DFT results

DFT-r2SCAN run on La4RuAu (C2/c), (001) face, 12.2 Å thick finished: nearest-neighbor distance averaged over all atoms = 2.790 Å, slab thickness between the outermost nuclei = 12.05 Å, minimum interatomic distance = 2.374 Å
DFT-PBEsol run on YAu, thin (100)-oriented layer, ~11 Å thick, outermost Au replaced by Co finished: nearest-neighbor distance averaged over all atoms = 2.795 Å, thickness between the outermost atoms = 8.975 Å, distance from a substituted site to the nearest host atom in the film = 2.510 Å
DFT-PBEsol run on CaLaAgTe3 (P21/m), (010) face, 6.5 Å thick finished: nearest-neighbor distance averaged over all atoms = 2.887 Å, slab thickness between the outermost nuclei = 5.766 Å, minimum interatomic distance = 2.717 Å
DFT-PBEsol run on Ta2NbCo9 (R-3m), (0001) face, 18.5 Å thick finished: nearest-neighbor distance averaged over all atoms = 2.465 Å, slab thickness between the outermost nuclei = 16.42 Å, minimum interatomic distance = 2.404 Å
DFT-r2SCAN run on TiPt (P4/mmm), (110) face, 17.7 Å thick finished: nearest-neighbor distance averaged over all atoms = 2.751 Å, slab thickness between the outermost nuclei = 16.22 Å, minimum interatomic distance = 2.684 Å
DFT-r2SCAN run on PdAgZn2 (Fm-3m), (110) surface, 8.7 Å film finished: nearest-neighbor distance averaged over all atoms = 2.612 Å, slab thickness between the outermost nuclei = 6.696 Å, minimum interatomic distance = 2.544 Å
DFT-HSE06 run on Li2NbO3 (C2/m), (010) face, 13.2 Å thick finished: nearest-neighbor distance averaged over all atoms = 1.960 Å, slab thickness between the outermost nuclei = 11.93 Å, minimum interatomic distance = 1.870 Å
DFT-PBEsol run on PuSi (Pnma), (001) face, 11.2 Å thick finished: nearest-neighbor distance averaged over all atoms = 2.658 Å, slab thickness between the outermost nuclei = 9.615 Å, minimum interatomic distance = 2.393 Å
DFT-PBEsol run on Rb2HfCl6 (R-3), (0001) face, 11.6 Å thick finished: nearest-neighbor distance averaged over all atoms = 2.666 Å, slab thickness between the outermost nuclei = 8.639 Å, minimum interatomic distance = 2.430 Å
DFT-r2SCAN run on Sc5Ru4In (P4/mmm), (101) face, 6.3 Å thick finished: nearest-neighbor distance averaged over all atoms = 2.590 Å, slab thickness between the outermost nuclei = 5.680 Å, minimum interatomic distance = 2.517 Å
DFT-r2SCAN run on HfTaCN (R-3m), (11-20) face, 4.8 Å thick finished: nearest-neighbor distance averaged over all atoms = 2.169 Å, slab thickness between the outermost nuclei = 3.246 Å, minimum interatomic distance = 2.127 Å
DFT-r2SCAN run on Y2ScZn (P4mm), (110) surface, 9.7 Å film finished: nearest-neighbor distance averaged over all atoms = 2.995 Å, slab thickness between the outermost nuclei = 7.490 Å, minimum interatomic distance = 2.750 Å
DFT-PBEsol run on BaMn2Ge2 (I4/mmm), (100) face, 6.0 Å thick finished: nearest-neighbor distance averaged over all atoms = 2.535 Å, slab thickness between the outermost nuclei = 4.516 Å, minimum interatomic distance = 2.314 Å
DFT-r2SCAN run on AgGa2AsSe2 (I-4m2), (100) surface, 10.0 Å film finished: nearest-neighbor distance averaged over all atoms = 2.447 Å, slab thickness between the outermost nuclei = 8.896 Å, minimum interatomic distance = 2.319 Å
DFT-r2SCAN run on Cu5Ge (C2/m), (100) face, 11.4 Å thick finished: nearest-neighbor distance averaged over all atoms = 2.464 Å, slab thickness between the outermost nuclei = 9.887 Å, minimum interatomic distance = 2.432 Å
DFT-r2SCAN run on Ba8Ca (I4/mmm), (100) face, 6.4 Å thick finished: nearest-neighbor distance averaged over all atoms = 4.247 Å, slab thickness between the outermost nuclei = 4.326 Å, minimum interatomic distance = 4.111 Å